Calculated properties

formula	space group	method	remark	energy of mixing from Cs2AgCoCl6 and Cs2AgCoI6 in the P-3m1 structure [meV/atom]
monoclinic Cs$_2$AgCoI$_4$Cl$_2$	C2/m	DFT-LDA	doubtful: it includes the strain energy of another functional's geometry	3.451
monoclinic Cs$_2$AgCoI$_5$Cl	Cm	rSCAN	doubtful: it includes the strain energy of another functional's geometry	4.612